Simulation summary

We ran r2SCAN molecular dynamics on one impact of a neutral 5 eV H atom on Si(100)-(2×1) surface with all dimers doubly occupied by H (one per dimer atom) (polar angle 0°, aim 0.1 Å from highest Si, trajectory clearing H at 1.4 Å above the top by 0.58 Å and Si at the top by 0.10 Å, T_slab = 0 K) (remark: one trajectory, not a mean) and found that its maximum depth d_max of H below the topmost host atom (negative above it) is -1.03 Å, its closest approach d_min of the incident particle to any H atom is 0.63 Å and its closest approach d_min of the incident particle to any Si atom is 1.14 Å.